First-principles data

With rigid-ion Morse (force field), we obtain for Ca2SiO4 (P2_1/m, monoclinic) (remark: doubtful) a GH of 44.56 GPa, a modulus of elasticity (Hill average) of 116.7 GPa, an energy difference ΔE with respect to the Pnma phase of -2.60 meV per atom, a Poisson's ratio νH in the Hill approximation of 0.310, a longitudinal sound velocity vl (polycrystalline) of 7.238 km/s and an aggregate shear-wave velocity VS of 3.798 km/s. In the lab, Ca2SiO4 (phase not stated) shows a Young's modulus of 140 GPa.
With r2SCAN, we obtain for wurtzite BeTe a GH of 42.22 GPa, a modulus of elasticity (Hill average) of 102.4 GPa, an elastic stiffness constant C11 of 120.6 GPa, an elastic stiffness constant C12 of 34.26 GPa, an elastic stiffness constant C13 of 21.37 GPa and an elastic stiffness constant C33 of 140.2 GPa.